Simulation summary

## amorphous phase of InGaZnO4 (3 K/ps quench), H atom (no metal; nearest O at 2.88 and 2.93 Å; H at 0.767 Å) at an O vacancy holding two H (charge +1; as H2; the missing O was bonded to 1 In, 1 Ga and 1 Zn; nearest metals In at 2.1 Å, Zn at 2.4 Å, Zn at 2.9 Å, Ga at 3.0 Å and Ga at 3.2 Å)
HSE06 on r2SCAN geometries results
remark: a learned potential made the glass; it may ionize in a larger cell; this form is never the stable one in HSE06
net s spin on the atom (in its PAW sphere): -0.007 electrons